We ran DFT (PBEsol) on monoclinic WNb₄ [C2/m] and found that its N(E) within ~0.2 eV of EF is 1.141 states/eV per atom.
When tetragonal BaMn₂Al₂ [I4/mmm] is calculated with HSE12, the N(E) within ~0.2 eV of EF is 0.514 states/eV per atom and the largest local spin magnetic moment μ_spin is 4.723 μ_B.
We ran r2SCAN+SOC on CoPt3Ni2Si3 [Imm2] (+1.5% uniaxial strain along [001]) and found that its N(E) within ~0.2 eV of EF is 0.647 states/eV per atom.
When rhombohedral Hf₂ZrN₂ [R3m] (5 GPa) is calculated with r2SCAN-L, the N(E) within ~0.2 eV of EF is 0.320 states/eV per atom.
We ran r2SCAN meta-GGA on rhombohedral NbRuNiSi₃ [R3m] and found that its N(E) within ~0.2 eV of EF is 0.410 states/eV per atom.
When monoclinic FePd₂Ni [P2/m] (12 GPa) is calculated with revTPSS, the N(E) within ~0.2 eV of EF is 0.877 states/eV per atom, the mean Fermi velocity ⟨vF⟩ is 3.286 10⁵ m/s, the spin polarization near the Fermi level is -67.96 % and the largest local spin magnetic moment μ_spin is 3.013 μ_B.
We ran HSE06 hybrid DFT on tetragonal MgIr₂Ga₂ [P4/mbm] and found that its N(E) within ~0.2 eV of EF is 0.195 states/eV per atom.
When rhombohedral W₂VCr₂N₅ [R3m] is calculated with DFT (PBEsol) (remark: doubtful), the N(E) within ~0.2 eV of EF is 0.505 states/eV per atom, the spin polarization near the Fermi level is -3.47 % and the largest local spin magnetic moment μ_spin is 2.535 μ_B.
We ran r2SCAN meta-GGA on monoclinic Sr₂MgGa₂As₄ [C2/m] and found that its N(E) within ~0.2 eV of EF is 0.078 states/eV per atom.
When BaZn2Bi2 [I4/mmm] is calculated with DFT (PBEsol), the N(E) within ~0.2 eV of EF is 0.257 states/eV per atom.
When Ni5Cu2Sn [I4/mmm] is calculated with v2-sregTM, the N(E) within ~0.2 eV of EF is 0.934 states/eV per atom.
We ran DFT-LDA on tetragonal Mn₂CoGe [P4/mmm] and found that its N(E) within ~0.2 eV of EF is 0.830 states/eV per atom, its mean Fermi velocity ⟨vF⟩ is 2.273 10⁵ m/s, its spin polarization near the Fermi level is -20.11 % and its largest local spin magnetic moment μ_spin is 2.402 μ_B.
We ran r2SCAN meta-GGA on trigonal TiMoSe₂Te₂ [P3m1] ((0001) in-plane biaxial strain of +2.4%) (remark: doubtful: the average over energy may be far from the value at the Fermi level itself, and can even change the other way) and found that its N(E) within ~0.2 eV of EF is 0.320 states/eV per atom.
When ScTa2Ga4 [I4/mmm] is calculated with vdW-DF-cx, the N(E) within ~0.2 eV of EF is 0.390 states/eV per atom.
We ran DFT-LDA on tetragonal Ba₂PtO₂F₂ [I4/mmm] and found that its N(E) within ~0.2 eV of EF is 0.474 states/eV per atom.
When TaTiRu2 [Pmma] (+1.5% biaxial strain in the (010) plane, other dimensions held) is calculated with r2SCAN meta-GGA, the N(E) within ~0.2 eV of EF is 0.595 states/eV per atom, the strain-induced change in total energy is 9.510 meV atom⁻¹ and the ⟨σ∥⟩ (tension positive) is 6.876 GPa.
When Hf2Pt2Co2ZnGa [P-4m2] is calculated with DFT-LDA, the N(E) within ~0.2 eV of EF is 0.788 states/eV per atom, the spin polarization near the Fermi level is -23.98 % and the largest local spin magnetic moment μ_spin is 0.579 μ_B.
When tetragonal PuRh₂Si₂ [I4/mmm] ((100) in-plane biaxial strain of +2%) is calculated with TASK (remark: not the ground state), the N(E) within ~0.2 eV of EF is 0.798 states/eV per atom, the spin polarization near the Fermi level is 56.22 % and the largest local spin magnetic moment μ_spin is 5.339 μ_B.
We ran r2SCAN-L on Gd2MoO2 [I4/mmm] (+1% uniaxial strain along [001]) and found that its N(E) within ~0.2 eV of EF is 0.448 states/eV per atom, its spin polarization near the Fermi level is -65.50 % and its largest local spin magnetic moment μ_spin is 6.757 μ_B.
We ran OFR2 on TiFe4In [F-43m] (+1.6% biaxial strain in the (111) plane) (remark: doubtful) and found that its N(E) within ~0.2 eV of EF is 0.625 states/eV per atom, its spin polarization near the Fermi level is 10.81 % and its largest local spin magnetic moment μ_spin is 1.934 μ_B.
We ran r2SCAN meta-GGA on monoclinic AuInSn [C2/m] and found that its N(E) within ~0.2 eV of EF is 0.416 states/eV per atom.
When orthorhombic HfNi₂Ru₄Zn [Amm2] is calculated with r2SCAN+rVV10, the N(E) within ~0.2 eV of EF is 0.868 states/eV per atom.
When ZrTiSn2Se2 [P4mm] is calculated with SOGGA, the N(E) within ~0.2 eV of EF is 0.391 states/eV per atom, the polycrystalline shear modulus in the Voigt-Reuss-Hill approximation is 47.70 GPa, the Young's modulus E in the Hill approximation is 124.4 GPa, the c11 is 174.1 GPa, the c12 is 89.22 GPa and the c13 is 50.02 GPa.
We ran HSE06 hybrid DFT on hexagonal BaRh₂Sn [P6₃/mmc] ((101̄0) in-plane biaxial strain of -2%) and found that its N(E) within ~0.2 eV of EF is 0.307 states/eV per atom, its strain-induced change in total energy is 6.979 meV atom⁻¹ and its ⟨σ∥⟩ (tension positive) is -2.380 GPa.
When BaZrN2 [R-3m] (-0.8% biaxial strain in the (10-10) plane) is calculated with r2SCAN meta-GGA (remark: doubtful: the average over energy may be far from the value at the Fermi level itself, and can even change the other way), the N(E) within ~0.2 eV of EF is 0.078 states/eV per atom.
When trigonal Pb₂In₂S₃Po₂ [P3̄m1] is calculated with rVV10, the N(E) within ~0.2 eV of EF is 0.217 states/eV per atom.
When MgPd5Al2 [I4/mmm] is calculated with v2-sregTM (remark: doubtful: the average over energy may be far from the value at the Fermi level itself, and can even change the other way), the N(E) within ~0.2 eV of EF is 0.347 states/eV per atom.
We ran rMS-RPBEl on orthorhombic HfMoZr₂Si₄ [Pmmm] (cell parameters taken from HfMoW₂Si₄) and found that its N(E) within ~0.2 eV of EF is 0.458 states/eV per atom.
When trigonal ZnHg₂SSe₂ [P3m1] is calculated with HSE12s, the N(E) within ~0.2 eV of EF is 0.283 states/eV per atom.
When orthorhombic ordered Hf₃Al₀.₅Ga₀.₅N [Amm2] (+0.8% [001] uniaxial strain) is calculated with r2SCAN meta-GGA, the N(E) within ~0.2 eV of EF is 0.451 states/eV per atom, the strain-induced change in total energy is 0.578 meV atom⁻¹ and the tension-positive uniaxial stress is 1.468 GPa.
We ran WC on rhombohedral HfGaS₂ [R3̄m] and found that its N(E) within ~0.2 eV of EF is 0.453 states/eV per atom and its mean Fermi velocity ⟨vF⟩ is 5.457 10⁵ m/s.
When hexagonal Ti₅AlC₂ [P6̄m2] is calculated with MVS, the N(E) within ~0.2 eV of EF is 0.398 states/eV per atom.